## transition state of the gas-phase protolysis Si(CH3)2(N(CH3)2)(NH2) + NH3 → Si(CH3)(N(CH3)2)(NH2)2 + CH4, on the singlet potential energy surface
ωB97X-D3(BJ) results
magnitude of the imaginary frequency: 1046 cm-1
Si-H distance (additional bond between the two reactants): 1.99 Å
Si-H Mayer bond order (additional bond between the two reactants): 0.13
total Hirshfeld charge on the first reactant's atoms: -0.22 e

## the transition state of the gas-phase oxidative addition Ru(PhEt) + H2S → RuH(PhEt)(SH), triplet path; PhEt: ethylbenzene
ωB97X-D3(BJ) results
magnitude of the imaginary frequency: 463 cm-1
total Hirshfeld charge on the first reactant's atoms: -0.08 e
net spin population on the first reactant's atoms: 1.85

## gas-phase ligand-exchange TS for SnH2(CH3)2 + AlH3 → SnH3(CH3) + AlH2(CH3), on the singlet potential energy surface
ωB97X-D3(BJ) results
magnitude of the imaginary frequency: 271 cm-1
Sn-Al distance (additional bond between the two reactants): 2.84 Å
Sn-Al Mayer bond order (additional bond between the two reactants): 0.27
total Hirshfeld charge on the first reactant's atoms: 0.16 e

## first-order saddle point on the gas-phase protolysis pathway from W(CH3)5(OH) + H2O to W(CH3)4(OH)2 + CH4, on the singlet potential energy surface
ωB97X-D3(BJ) results
magnitude of the imaginary frequency: 1259 cm-1
total Hirshfeld charge on the first reactant's atoms: 0.04 e

## transition state of the gas-phase ligand exchange Sb(N(CH3)2)3 + BH3 → SbH(N(CH3)2)2 + BH2N(CH3)2, on the singlet potential energy surface
ωB97X-D3(BJ) results
magnitude of the imaginary frequency: 107 cm-1
Sb-B distance (additional bond between the two reactants): 2.70 Å
Sb-B Mayer bond order (additional bond between the two reactants): 0.23
total Hirshfeld charge on the first reactant's atoms: 0.18 e

## transition state of the gas-phase protolysis YCp3 + HCl → YCp2Cl + CpH, on the singlet potential energy surface
ωB97X-D3(BJ) results
magnitude of the imaginary frequency: 852 cm-1
total Hirshfeld charge on the first reactant's atoms: 0.03 e

## transition state of the gas-phase protolysis Ru(Me-amd)2(CO)2 + N2H4 → Ru(Me-amd)(NH2NH)(CO)2 + HMe-amd, singlet path; HMe-amd: N,N'-dimethylacetamidine, Me-amd: N,N'-dimethylacetamidinate
ωB97X-D3(BJ) results
magnitude of the imaginary frequency: 698 cm-1
total Hirshfeld charge on the first reactant's atoms: 0.08 e

## TS for gas-phase protolytic ligand exchange between ReF6 and (CH3)3CNH2 forming Re((CH3)3CNH)F5 with release of HF, on the doublet potential energy surface
ωB97X-D3(BJ) results
magnitude of the imaginary frequency: 489 cm-1
total Hirshfeld charge on the first reactant's atoms: -0.21 e
net spin population on the first reactant's atoms: 0.99

## transition state for the gas-phase silylation reaction GeCl4 + Si2Cl6 → GeCl3SiCl3 + SiCl4, on the singlet potential energy surface
ωB97X-D3(BJ) results
magnitude of the imaginary frequency: 199 cm-1
total Hirshfeld charge on the first reactant's atoms: 0.26 e

## the transition state of the gas-phase ligand exchange TaH2(CH3O)3 + AlH3 → TaH3(CH3O)2 + AlH2(CH3O), singlet path
ωB97X-D3(BJ) results
magnitude of the imaginary frequency: 225 cm-1
Ta-Al distance (additional bond between the two reactants): 2.77 Å
Ta-Al Mayer bond order (additional bond between the two reactants): 0.38
H-Al distance (additional bond between the two reactants): 1.69 Å
H-Al Mayer bond order (additional bond between the two reactants): 0.51
total Hirshfeld charge on the first reactant's atoms: 0.12 e

## the transition state of the gas-phase reaction MoH2Cp2 + Si(NH2)4 → MoH2(NH2)Cp + Si(NH2)3(cyclo[CHCHCHCHCH]), singlet path; second reactant: a molecular model of an amino group; surface modeled: silicon nitride
ωB97X-D3(BJ) results
remark: another of the model's groups binds in the highest saddle, which may lie too low
magnitude of the imaginary frequency: 92 cm-1
Mo-N distance (additional bond between the two reactants): 2.21 Å
Mo-N Mayer bond order (additional bond between the two reactants): 0.55
total Hirshfeld charge on the first reactant's atoms: -0.04 e

## transition state of the gas-phase abstraction reaction between Sn(CH3)4 and OH to give Sn(CH2)(CH3)3 and H2O, on the doublet potential energy surface
ωB97X-D3(BJ) results
magnitude of the imaginary frequency: 519 cm-1
total Hirshfeld charge on the first reactant's atoms: 0.09 e
net spin population on the first reactant's atoms: 0.35